DFT results

crystal & symmetry & system & method & remark & result \\
\hline
ligand redistribution SiH3N(CH3)2(g) + AlCl3(g) → SiH2ClN(CH3)2(g) + AlHCl2(g) & - & - & PBE0-D3(BJ)//ωB97X-D3(BJ) & not checked against measurements & enthalpy of reaction at 298 K 30.3 kJ mol⁻¹ \\
B20 PtAl & P2$_1$3 & - & r2SCAN with spin–orbit coupling + Boltzmann transport & the same calculation in r2SCAN missed its lab check & phonon-limited electrical resistivity at 295 K 29.0 μΩ cm; phonon-limited electrical resistivity at 373 K 36.7 μΩ cm; phonon-limited electrical resistivity at 673 K 62.7 μΩ cm \\
formation of [SnF$_2$(OH)$_4$]²⁻ from [SnF(OH)$_5$]²⁻ and HF in aqueous solution with release of H$_2$O & - & - & LC-ωPBE-D3(BJ)/SMD//B3LYP-D4 with no outer waters & not checked against measurements, and ωB97M-V/SMD's mean absolute error on binding constants is 8.1 log units & decimal logarithm of the equilibrium constant K at 25 °C 11.0 \\
amorphous HfO$_2$ with 6.7 OH/nm² & - & reaction [C2H5O]* + HfCp(NMe2)3 → NMe2* + [C2H5O]Hf(C5H5)(NMe2)2 (HfCp(NMe2)3 = (cyclopentadienyl)tris(dimethylamido)hafnium) at a full inhibitor layer of ethanol (bound by EtOH + OH* → C2H5O* + H2O; 5.9 per nm²), less one molecule per cell,, surface cell area 1.19 nm² & ωB97M-V//r2SCAN+rVV10 & not checked against measurements; in the adsorbed product the ligand only bridges to the surface; one patch of a glass that a learned potential made & reaction energy with the products still adsorbed, referenced to the separated reactants 1.13 eV \\
amorphous phase of In-Ga-Zn-O with 2:1:2 cation stoichiometry & - & Zn atom (bonded to 4 O; 3.60 Å from the defect) at an O vacancy holding one H (charge +1; as H on metal; the missing O was bonded to 2 In and 2 Zn; nearest metals In at 2.1 Å, In at 2.3 Å, Zn at 2.5 Å, Zn at 3.1 Å and In at 3.7 Å) & r²SCAN & not checked against measurements; a learned potential made the glass; without the cell's charged background, about 0.2 eV higher per unit of positive charge; with the core hole its sign may differ & initial-state chemical shift of the Zn 1s binding energy from its mean in the defect-free film -0.54 eV; initial-state Zn 1s core-level shift (CLS) from the same atom's binding energy in the pristine structure -0.09 eV \\
slab of Si(111) whose top-layer atoms are each capped with one H & - & etch step (*Si)GeBr3 + HF(g) + H2O(g) → *SiH + GeBr3F(g) + H2O(g) (HF breaking the last Ge-Si back bond, with H2O as the proton's relay), cell area 1.15 nm² & r2SCAN+rVV10 & - & ΔZPE‡ (relative to the adsorbed state) -0.12 eV; zero-point energy correction to the TS energy with respect to the isolated reactants 0.03 eV; ZPE correction to the coadsorption energy of both molecules before reaction 0.15 eV; change in zero-point energy from isolated reactants to isolated products 0.01 eV \\
hydroxylated α-Al$_2$O$_3$(0001) (15.3 bridging OH/nm²) & - & band of the antisymmetric Si-Cl stretch of Cl bonded to Si (mixed with the skeletal bend at Si bonded to three Cl and O; 2 modes per cell) at the reacting site after the step O-H* + SiCl4 → O-SiCl3* + HCl, 1.4 nm² surface cell & r2SCAN+rVV10 & such values missed their lab check in r2SCAN+rVV10; the product may have lower forms; less sure, as it couples to atoms that were held & intensity-weighted average harmonic wavenumber 531 cm⁻¹ \\
parallel-plate capacitor of wurtzite-type Al$_{0.67}$Sc$_{0.33}$N(0001) with both Pt(111) plates grounded & - & 8 cation planes thick, ordered alloy with zigzag chains of the rarer cation, fcc Pt strained to fit the film, abrupt single-domain model, with Al in place of all the outermost cations at its top interface, polarized away from the top interface & spin-polarized r2SCAN+rVV10 on geometries relaxed without spin & the same calculation in HSE06 missed its lab check & n-type Schottky barrier with polarisation pointing away from the interface 1.96 eV; n-type SBH (polarization into the interface) 2.18 eV; p-type Schottky barrier with polarisation pointing away from the interface 1.35 eV; hole Schottky barrier height with polarization pointing toward the interface 1.14 eV \\
ZrO$_2$ (polar orthorhombic Pca2₁) doped with Gd on 6.25% of the cation sublattice and charge-balanced by vacancies on 1.56% of O sites & - & ε$_{biax}$ = -2%, (001) film, one Zr$_{30}$Gd$_2$O$_{63}$ SQS, monodomain, axes: 1 long, 3 along P (P = 0 in fluorite) & PBEsol & not checked against measurements; functionals disagree widely & d33,f (clamped film, out-of-plane) 0.06 pm/V \\
the gas-phase ion-pair formation e⁻ + MoCp(CO)(NO) → Mo(CO)(NO)⁺ + Cp⁻ + e⁻ & - & - & r2SCAN-D4//ωB97X-D3(BJ) & not checked against measurements; the double hybrid and the other functionals disagree & 0 K thermochemical threshold energy 9.94 eV \\
B + V system (two neutral atoms in free space) & - & ΔE = E$_{pair}$ − ΣE_atom, lowest electronic state identified & scalar-relativistic CCSD(T) & not checked against measurements; less sure, as one determinant describes the pair poorly & interaction energy at a separation of 0.9 Å 31.42 eV \\
Mo(C$_6$H$_6$)* → Mo* + C$_6$H$_6$* on the Mo(111) surface & - & - & optB88-vdW//rev-vdW-DF2 & this method puts whole depositions too far uphill & energy of reaction with all species adsorbed separately 0.49 eV \\
dried amorphous SiO2, with strained, exposed Si and 1.4 free OH per nm² & - & reaction [C6H6N]* + Ru(tmm)(CO)3 → [C6H6N]Ru(tmm)(CO)2* + CO (Ru(tmm)(CO)3 = tricarbonyl(trimethylenemethane)ruthenium) at a full inhibitor layer of aniline (bound by aniline → C6H6N* + H*; 1.4 per nm²), 1.45 nm² cell, gas at 10 Pa & transition-state theory on rev-vdW-DF2//r2SCAN+rVV10 & not checked against measurements; an unconfirmed saddle; one patch of a glass that a learned potential made; the slab has a lower form; with estimated vibrations & log10 of the forward rate constant from the adsorbed state (s⁻¹) at 250 °C -5.2 \\
BN & F-43m & C migration by the interstitial mechanism, path: the lowest for long-range travel, charge 0 & r²SCAN & not checked against measurements & barrier height for migration 1.83 eV \\
amorphous indium-gallium oxide (3:1 In:Ga) & - & In atom (bonded to 5 O; to 6 O without the defect; 2.56 Å from the defect) at interstitial H (charge -1; as a hydroxyl; nearest metals In at 2.6 Å, In at 2.6 Å, In at 2.6 Å, In at 2.8 Å and In at 3.1 Å) & LAK on r2SCAN geometries & such values missed their lab check, which had only other elements; a learned potential made the glass; it may ionize in a larger cell; metals trap two of the electrons, and in HSE06 such forms are almost never as stable as charge +1; includes a lasting rearrangement of the glass & C_Q (e²qQ/h) of ¹¹⁵In -217 MHz \\
clean ruthenium (0001) surface & - & reaction MoO2Cl2 → MoOCl2* + O* at a full inhibitor layer of butanethiol (bound by BuSH → C4H9S* + ½ H2; 5.7 per nm²), surface cell area 1.57 nm² & rev-vdW-DF2//r2SCAN+rVV10 & not checked against measurements; the inhibitors move aside, over an unknown barrier; the top may be a constrained point on the way into the layer & energy of the transition state with respect to the separated reactants 1.47 eV; E$_{TS}$(inhibited) − E$_{TS}$(uninhibited), each at its best site 3.99 eV \\
fluorinated (10$\bar{1}$0) facet of wurtzite-phase ZnO carrying 11.9 F per square nanometre & - & reaction ZnI* + F* → Zn vacancy + ZnFI(g) at a top Zn atom (originally bonded to 4 F and 1 O), 1.34 nm² supercell & ωB97M-V//r2SCAN+rVV10 & not checked against measurements; the surface is metastable, as it has a lower form & desorption energy of the etching product 2.58 eV \\
gas-phase dissociation YH(OMe)2 → YH(OMe) + OCH3 & - & - & B2GP-PLYP-D3(BJ)//ωB97X-D3(BJ) & not checked against measurements & bond dissociation energy (BDE) at 0 K 4.96 eV \\
the gas-phase dissociative electron attachment e⁻ + VS2 → VS + S⁻ & - & - & CCSD(T)//ωB97X-D3(BJ) & not checked against measurements; some of this molecule's thresholds have a large triples correction; spin-contaminated & 0 K thermochemical threshold energy 2.31 eV \\
rhodium & Fm$\bar{3}$m & cleavage along a (111) plane doped with Al at Rh sites, Γ_Al = 4.0 nm⁻² (1 per 4 primitive 2D cells), cell charge q = 0, cut between atomic planes spaced by 2.19 Å, post-cleavage state with Al on the geometry-optimized surface & r²SCAN & - & partial charge on aluminum from Bader analysis 1.72 e; d$_{min}$(Al-Rh) 2.658 Å; height h_Al above the highest host surface atom 0.02 Å \\
H + Ge system (two neutral atoms in free space) & - & lowest-lying state found, central collision (b = 0), energy in the centre-of-mass frame & scalar-relativistic Hartree-Fock & not checked against measurements & classical turning point at 1 eV 1.136 Å; classical turning point at 3 eV 1.050 Å; classical turning point at 10 eV 0.885 Å; classical turning point at 30 eV 0.678 Å; classical turning point at 100 eV 0.4443 Å; classical turning point at 300 eV 0.2885 Å \\
ZrO$_2$, polar orthorhombic Pca21 structure, O sublattice 3.12% vacant with no charge compensation & - & zero external stress, Zr$_{32}$O$_{62}$ periodic cell, one domain, index 1 for the long axis and 3 for the polar axis, pointing along P relative to fluorite & LDA & not checked against measurements & piezoelectric stress constant e33 -2.17 C m⁻²; piezoelectric stress constant e31 -1.10 C m⁻²; piezoelectric stress constant e32 -1.66 C m⁻²; piezoelectric stress constant e15 -0.18 C m⁻²; piezoelectric stress constant e24 0.75 C m⁻² \\
amorphous phase of In-Ga-Zn-O with 5:1:3 cation stoichiometry & - & O atom (bonded to 2 In and 1 Zn; 1.66 Å from the defect) at interstitial H (charge -1; as a hydroxyl; nearest metals Zn at 2.7 Å, In at 2.8 Å, In at 2.8 Å, In at 2.8 Å and Zn at 2.9 Å) & LAK on r2SCAN geometries & such values missed their lab check; a learned potential made the glass; it may ionize in a larger cell; metals trap two of the electrons, and in HSE06 such forms are almost never as stable as charge +1; includes a lasting rearrangement of the glass & ¹⁷O quadrupolar coupling constant C_Q -3.72 MHz \\
gas-phase reaction AlMeCl2 + HF → AlMeFCl + HCl & - & - & r2SCAN-D4//PBE0-D3(BJ) & not checked against measurements; the saddle lies below the separated products; the reactants first form a complex; the barrier from the reactants' complex may be much higher & enthalpy of activation at 298 K (one step, relative to separated reactants) -54.2 kJ mol⁻¹ \\
amorphous In-Ga-Zn oxide (In:Ga:Zn = 1:2:1) & - & Ga atom (bonded to 4 O; 3.05 Å from the defect) at interstitial H (charge +1; as a hydroxyl; nearest metals Zn at 2.4 Å, In at 2.6 Å, In at 2.6 Å, Ga at 2.9 Å and Ga at 3.0 Å) & LAK on r2SCAN geometries & such values missed their lab check; a learned potential made the glass & ⁷¹Ga C_Q 13.2 MHz \\
aqueous conversion of [BiCl3(H2O)3] (octahedral, singlet) to [BiCl3(H2O)] (seesaw, singlet) & - & equation balanced using liquid H2O & r2SCAN-D4/SMD//B3LYP-D4 with no outer waters & not checked against measurements & ΔG° at 25 °C -5.4 kJ mol⁻¹ \\
gaseous NbCl4(SMe) & - & name: tetrachloro(methanethiolato)niobium & ωB97X-D3(BJ) & - & maximum bond angle θ(Cl-Nb-S) 120 deg \\
Si dangling bond (backed by two N and one O) with added F near the interface of Si4O5N2 on Si(001) & - & d$_{int}$ = 1.9 Å (in a-Si$_4$O$_5$N$_2$, from interface #1) & r²SCAN & one site in one model; shallow levels aren't counted; a lower structure may be missing & most stable charge state over the full Si bandgap 0.00 e \\
Sr-Au compound SrAu$_2$ & Imma & r2SCAN-relaxed structure, a < b < c & LAK + Boltzmann transport with a constant relaxation time & the same calculation in r2SCAN missed its lab check on Hall coefficients for a constant mean free path & ordinary R$_H$ at 295 K (H ∥ a, low-field limit, negative if electron-like) -3.46 ×10⁻¹⁰ m³/C; ordinary Hall coefficient for B ∥ b and ω$_{cτ}$ ≪ 1 at 295 K (R$_H$ < 0 for electrons) 0.097 ×10⁻¹⁰ m³/C; initial slope dρ_H/dB of the ordinary Hall resistivity at 295 K for B ∥ c (negative if electron-like) -2.84 ×10⁻¹⁰ m³/C; low-field ordinary Hall constant at 295 K, averaged over field directions (positive if hole-like) -2.07 ×10⁻¹⁰ m³/C \\
rhombohedral BaTiO3 & R3m & Hf on Ba's site & r²SCAN & - & Q$_{Bader}$(Hf), q = +2 2.64 e \\
gas-phase reaction AsH2(SMe) → AsH + MeSH & - & - & ωB97M-V//PBE0-D3(BJ) & not checked against measurements; the products need a change of spin & enthalpy of activation at 298 K (one step) 180.4 kJ mol⁻¹; single-step Gibbs free energy barrier at 298 K and 1 bar 177 kJ mol⁻¹; single-step Gibbs free energy barrier at 500 K and 1 bar 176 kJ mol⁻¹; single-step Gibbs free energy barrier at 700 K and 1 bar 175 kJ mol⁻¹ \\
orthorhombic lead zirconate & - & $\mathrm{Y_{Pb}}$ defect, 4h lattice site, first shell of 8 O atoms, mean neighbour separation 2.73 Å & HSE06 & the host's gap is unsure; the carriers may be the host's own; this method missed its lab check & transition level ε(+/-) measured from the VBM 3.61 eV; transition level ε(+/-) measured down from the CBM 0.27 eV \\